DFT results

* CaV2O5 (Pmmn, orthorhombic): r2SCAN+U (remark: with a gain too small to trust) spin-spiral twist rate q 256 ° per nm, spin-spiral period length 2π/q 14 Å
* Mg11Ni2Mn7Ge10O40 (R-3m, rhombohedral): r2SCAN+U spin-spiral twist rate q 476 ° per nm, spin-spiral period length 2π/q 8 Å, deviation from collinearity of the nearest mutually rotated spins in the spin spiral 77 °
* GdAsO3 (P63/mmc, hexagonal): DFT-r2SCAN (remark: with a gain too small to trust) spin-spiral twist rate q 651 ° per nm, spin-spiral period length 2π/q 6 Å, deviation from collinearity of the nearest mutually rotated spins in the spin spiral 60 °
* Sr4Ru2TeO12 (C2/m, monoclinic): DFT-r2SCAN (remark: with a gain too small to trust) spin-spiral twist rate q 184 ° per nm, spin-spiral period length 2π/q 20 Å, deviation from collinearity of the nearest mutually rotated spins in the spin spiral 23 °